Simulation summary

1. CrGeRbSe₃ (P2₁/m): r2SCAN+rVV10 electron DOS effective mass 0.70 m₀, N_C (300 K) 1.5e+19 per cm³, spacing of the two lowest conduction bands in the spin channel of the CBM 0.06 eV, energy offset to the CBM of the other spin channel 0.49 eV, hole effective mass 0.67 m₀, valence band DOS mass 1.5 m₀
2. C₁₆H₁₂N₄O₄Zn (C2/c): r2SCAN+rVV10 electron DOS effective mass 11 m₀, N_C (300 K) 8.8e+20 per cm³, energy separation to the next conduction band 0.00 eV, hole effective mass 5.0 m₀, valence band DOS mass 6.2 m₀, effective density of states for holes at room temperature 3.9e+20 per cm³
3. alpha-As₂Cu₃O₈ (P2₁/c): r²SCAN electron DOS effective mass 14 m₀, N_C (300 K) 1.3e+21 per cm³, spacing of the two lowest conduction bands in the spin channel of the CBM 0.08 eV, hole effective mass 6.8 m₀, valence band DOS mass 6.0 m₀, effective density of states for holes at room temperature 3.7e+20 per cm³
4. Cl₆LiPbU (P3̄1c): r2SCAN+U electron DOS effective mass 1.8 m₀, N_C (300 K) 6.3e+19 per cm³, spacing of the two lowest conduction bands in the spin channel of the CBM 0.00 eV, energy offset to the CBM of the other spin channel 0.20 eV, valence band DOS mass 24 m₀, effective density of states for holes at room temperature 2.9e+21 per cm³